First-principles data

- O vacancy with 2 La in place of 2 Hf beside it near the interface of monoclinic HfO2(001) on amorphous SiO2, at a depth of 0.7 Å in monoclinic HfO2 from interface 1: HISS (remark: one site in one model; one charge is only metastable; the same calculation in HSE06 missed its lab check) (-2/-3) charge transition level above the VBM of monoclinic HfO2 6.64 eV